Calculated properties

monoclinic HfO2, Ir interstitial, spin magnetic moments of 1 and 0 μB in charge states +4 and +3, respectively | DD-r2SCAN (remark: an unsure charge correction; such values missed their lab check) | classical (Franck-Condon) emission energy for radiative electron capture at charge +4: 4.49 eV | E_opt (vertical), electron photoionization to the conduction band from charge +3: 6.26 eV